At the HSE06+D3 level, C10H10O4Te2 in P-1 shows an average electron effective mass of 1.20 mₑ.